First-principles data

Formula	System	Functional	Remark	Result
amorphous Si3N4 with 4.3 NH2 and 4.3 NH per 100 Å² of surface	reaction Ru(tmm)(CO)3 → Ru(tmm)(CO)2* + CO (Ru(tmm)(CO)3 = tricarbonyl(trimethylenemethane)ruthenium) at a full inhibitor layer of methanesulfonic acid (bound by MeSO3H + NH2* → CH3SO3* + NH3; 3.4 per nm²), less one molecule per cell,, 1.16 nm² supercell, gas pressure 10 Pa	transition-state theory on rev-vdW-DF2//r2SCAN+rVV10	not checked against measurements; an unconfirmed saddle; its edge-sharing tetrahedra may be unusually reactive; one patch of a glass that a learned potential made; the slab has a lower form; with estimated vibrations	log10 of the site-normalised net rate (s⁻¹) at 150 °C, parallel reactions not considered -18.0; log10 of the site-normalised net rate (s⁻¹) at 250 °C, parallel reactions not considered -14.6; log10 of the site-normalised net rate (s⁻¹) at 350 °C, parallel reactions not considered -12.2
a-SiO2 (4.1 OH/nm²)	reaction O-[C5H13O2Si]* + Hf(OtBu)4 → O-Hf(OtBu)3* + [C5H13O2Si]OtBu (Hf(OtBu)4 = tetrakis(tert-butoxo)hafnium) at a full inhibitor layer of trimethoxy(propyl)silane (bound by Si(nPr)(OMe)3 + H* → SiC5H13O2* + CH4O; 2.8 per nm²), less one molecule per cell,, 1.45 nm² supercell, gas pressure 10 Pa	transition-state theory on rev-vdW-DF2//r2SCAN+rVV10	not checked against measurements; an unconfirmed saddle; crowded by its periodic images; one patch of a glass that a learned potential made; the separated products may be too high; the slab has a lower form; with estimated vibrations	log10 of the site-normalised net rate (s⁻¹) at 150 °C, parallel reactions not considered -30.8; log10 of the site-normalised net rate (s⁻¹) at 250 °C, parallel reactions not considered -26.6; log10 of the site-normalised net rate (s⁻¹) at 350 °C, parallel reactions not considered -23.8
bare ruthenium(0001)	reaction HfCl4 → HfCl3* + Cl* at a full inhibitor layer of methanesulfonic acid (bound by MeSO3H → CH3SO3* + ½ H2; 5.7 per nm²), 1.57 nm² supercell, gas pressure 10 Pa	transition-state theory on optB88-vdW//r2SCAN+rVV10	not checked against measurements; a product has no bond to the surface, and might desorb; from a constrained structure, not a true saddle; includes a rearrangement of the surface; the inhibitors move aside, over an unknown barrier; the product can fall back, so it assumes a further step that takes 1 s; the top may be a constrained point on the way into the layer; with estimated vibrations	log10 of the site-normalised net rate (s⁻¹) at 150 °C, parallel reactions not considered -7.8; log10 of the site-normalised net rate (s⁻¹) at 250 °C, parallel reactions not considered -6.3; log10 of the site-normalised net rate (s⁻¹) at 350 °C, parallel reactions not considered -6.0
a-HfO2 (6.7 OH/nm²)	reaction GeH4 → GeH3* + H* (with the H going to the surface's O), 1.19 nm² supercell, gas pressure 10 Pa	transition-state theory on ωB97M-V//r2SCAN+rVV10	r2SCAN+rVV10 missed its lab check on sticking probabilities; a by-product's leaving isn't counted; one patch of a glass that a learned potential made; other bonds change too; the product can fall back, so it assumes a further step that takes 1 s; with estimated vibrations	log10 of the site-normalised net rate (s⁻¹) at 150 °C, parallel reactions not considered -19.2; log10 of the site-normalised net rate (s⁻¹) at 250 °C, parallel reactions not considered -18.1; log10 of the site-normalised net rate (s⁻¹) at 350 °C, parallel reactions not considered -17.4; log10 of the site-normalised net rate (s⁻¹) at 450 °C, parallel reactions not considered -16.8
bare Mo(110)	reaction MoOCl4 → MoOCl3* + Cl* at a full inhibitor layer of pyridine (bound by pyridine → C5H4N* + ½ H2; 4.6 per nm²), 1.54 nm² cell, gas at 10 Pa	transition-state theory on r2SCAN+rVV10	not checked against measurements; a higher saddle may lie on the way; each molecule is taken to wait as the bound ion; from a constrained structure, not a true saddle; the adsorbed precursor is ionized, so this holds only at about one per cell; the product can fall back, so it assumes a further step that takes 1 s; the top may be a constrained point on the way into the layer; with estimated vibrations	log10 of the site-normalised net rate (s⁻¹) at 250 °C, parallel reactions not considered -6.5; log10 of the site-normalised net rate (s⁻¹) at 400 °C, parallel reactions not considered -3.0; log10 of the site-normalised net rate (s⁻¹) at 550 °C, parallel reactions not considered -2.5
a-Al2O3 (7.2 OH/nm²)	reaction [C2H3O2]* + Mo(cht)(CO)3 → [C2H3O2]Mo(cht)(CO)2* + CO (Mo(cht)(CO)3 = tricarbonyl(cycloheptatriene)molybdenum) at a full inhibitor layer of acetic acid (bound by AcOH + OH* → C2H3O2* + H2O; 5.4 per nm²), less one molecule per cell,, 1.11 nm² supercell, gas pressure 10 Pa	transition-state theory on optB88-vdW//r2SCAN+rVV10	not checked against measurements; from a constrained structure, not a true saddle; one patch of a glass that a learned potential made; the reference layer relaxed to a lower form; the slab has a lower form; with estimated vibrations	log10 of the site-normalised net rate (s⁻¹) at 150 °C, parallel reactions not considered -11.7; log10 of the site-normalised net rate (s⁻¹) at 250 °C, parallel reactions not considered -9.9; log10 of the site-normalised net rate (s⁻¹) at 350 °C, parallel reactions not considered -8.6
TiN(111) + 1 ML O (next-layer N sites) + 1/3 ML H (on O)	reaction O-H* + HfCl4 → O-HfCl3* + HCl at a full inhibitor layer of trimethoxy(propyl)silane (bound by Si(nPr)(OMe)3 + H* → SiC5H13O2* + CH4O; 1.8 per nm²), 1.62 nm² supercell, gas pressure 10 Pa	transition-state theory on optB88-vdW//r2SCAN+rVV10	not checked against measurements; an unconfirmed saddle; other bonds change too; the separated products may be too high; with estimated vibrations	log10 of the site-normalised net rate (s⁻¹) at 150 °C, parallel reactions not considered -2.3; log10 of the site-normalised net rate (s⁻¹) at 250 °C, parallel reactions not considered -2.2; log10 of the site-normalised net rate (s⁻¹) at 350 °C, parallel reactions not considered -2.1
bare tungsten(110)	reaction Hf(MeCp)2Me2 → HfC13H15* + H* + H* + CH3* (in which further bonds part too; Hf(MeCp)2Me2 = dimethylbis(methylcyclopentadienyl)hafnium), 1.13 nm² supercell, gas pressure 10 Pa	transition-state theory on rev-vdW-DF2//r2SCAN+rVV10	this method missed its lab check on sticking probabilities; a higher saddle may lie on the way; crowded by its periodic images; other bonds change too; the adsorbed molecule has a nearly broken bond; with estimated vibrations	log10 of the site-normalised net rate (s⁻¹) at 150 °C, parallel reactions not considered 4.1; log10 of the site-normalised net rate (s⁻¹) at 250 °C, parallel reactions not considered 4.1; log10 of the site-normalised net rate (s⁻¹) at 350 °C, parallel reactions not considered 4.0; log10 of the site-normalised net rate (s⁻¹) at 450 °C, parallel reactions not considered 4.0